{"formula": "Hf2ZrSe6", "sg": "P-3m1", "case": "+0.8% biaxial strain in the (0001) plane", "xc": "SevenNet-0+D3(BJ) (machine-learned potential)", "lowest zone-center optical phonon frequency (negative if imaginary) [cm^-1]": 18.43}
{"formula": "tetragonal ThPt2Si2", "sg": "I4/mmm, tetragonal", "xc": "LAK", "DOS near EF (about ±0.2 eV) [states/eV per atom]": 0.446}
{"formula": "monoclinic ordered In0.25Ga0.25Al0.5As0.5Sb0.5", "sg": "Pm, monoclinic", "case": "biaxial ε∥ = +2.4%, (001) plane", "xc": "DFT-r2SCAN", "longest Al bond length in the first coordination shell [angstrom]": 2.663, "strain perpendicular to the (001) plane [%]": -1.198}
{"formula": "tetragonal ordered Sn0.5Si0.5O2", "sg": "P-421m, tetragonal", "xc": "DFT-r2SCAN", "modulus of rigidity (Hill average) [GPa]": 141.4, "E_Hill [GPa]": 355.7, "elastic tensor component C11 [GPa]": 324.6, "elastic tensor component C12 [GPa]": 176.3, "elastic tensor component C13 [GPa]": 169.0, "elastic tensor component C33 [GPa]": 594.1}